First-principles data

r2SCAN+rVV10 predicts that CuPt-ordered In2AsP [R3m] has an energy above the hull (EAH) of 6 meV per atom, an atomization energy per atom of 3.33 eV/atom and a mass density of 5.20 g/cm^3.

r2SCAN+U gives YMn2O5 [Pbam] an energy above the hull (EAH) of 0.0 meV per atom and a mass density of 5.28 g/cm^3.